According to r2SCAN on HSE06 geometries, a Zn_In center in bixbyite indium oxide in Ia-3, cubic (charge 0, spin 1/2, on the In site with 6 O at a mean 2.19 Å, about C2 symmetry, nucleus: In with 6 O at 2.12 to 2.24 Å, 4.93 Å from the atom with the most spin, mean of 2 alike) (remark: a lower, rearranged state exists) has a quadrupole coupling eQVzz/h of ¹¹⁵In of -115 MHz and a net spin on the atom (in its Voronoi cell) of 0.000 electrons.